{"compound": "Ti3Ga2N", "space_group": "P4132", "system": "(001) surface, 6.8 Å film", "method": "r2SCAN+rVV10", "remark": "doubtful: it includes the strain energy of another functional's geometry", "surface formation energy [J m-2]": 2.40}
{"compound": "orthorhombic HgCd₃S₂SeTe", "space_group": "Amm2, no. 38", "method": "rVV10", "remark": "doubtful: it includes the strain energy of another functional's geometry", "formation energy referenced to the Amm2 phases of Cd₄S₂SeTe and Hg₄S₂SeTe [meV per atom]": 7.044}